crystal & symmetry & theory & remark & relative energy E_rel (reference: P42/m structure) [meV/atom] \\
\hline
PdS & P63/mmc & PBEsol & doubtful: it includes the strain energy of another functional's geometry & 177.7 \\
PtSe & F-43m & SCAN & doubtful: it includes the strain energy of another functional's geometry & 394.5 \\
palladium monoselenide & Fm-3m, no. 225 & PET-OMAD-S (machine-learned potential) & - & 57.47 \\